Simulation summary

gas-phase reaction Si(CH3)3(N(CH3)2) → SiH(CH3)3 + CH3NCH2; RPBE//PBE0-D3(BJ) (remark: not checked against measurements); molar reaction enthalpy at 298 K: 96.0 kJ mol⁻¹
gas-phase reaction HfEt(NMe2)3 → HfH(NMe2)3 + C2H4; ωB97M-V//PBE0-D3(BJ) (remark: not checked against measurements); enthalpy change of the reaction at 298 K: 114.0 kJ mol⁻¹; Gibbs energy change on reaction at 298 K and 1 bar: 72 kJ mol⁻¹; Gibbs energy change on reaction at 500 K and 1 bar: 41 kJ mol⁻¹; Gibbs energy change on reaction at 700 K and 1 bar: 11 kJ mol⁻¹
the gas-phase silylation ScCl3 + SiHCl3 → Sc(SiCl3)Cl2 + HCl; r2SCAN-D4//ωB97X-D3(BJ) (remark: not checked against measurements); ΔH of reaction at 298 K: 148.9 kJ mol⁻¹
gas-phase formation of MoH(O)2Cl and BH2Cl from MoO2Cl2 and BH3 via ligand exchange; PW6B95-D3(BJ)//ωB97X-D3(BJ) (remark: not checked against measurements); ΔH of reaction at 298 K: 28.4 kJ mol⁻¹